Calculated properties

In2NP in P3m1, No. 156, (11-20) face, 5.7 Å film | DFT (PBEsol) | calculated band gap: 0.6 eV